Calculated properties

Q: What does RPBE ΔSCF on r2SCAN+rVV10 geometries give for a surface Mo atom (bonded to 10 Mo, and to N of the adsorbate; 0.1 Å above the adsorbate-free surface's top heavy atom) beside reacted SiMe3(NMe2) (split into C4H12NSi (on Mo) and CH3 (on Mo)) on bare Mo(110) (coverage 0.89 per nm²) (remark: its lab check passed, but had no case like this; other products may be lower)?
A: The binding energy of the Mo 3d5/2 photoemission line (zero at the Fermi level, calibrated using one measured line) is 227.77 eV and the ΔBE(Mo 3d5/2) vs. the substrate peak is -0.13 eV.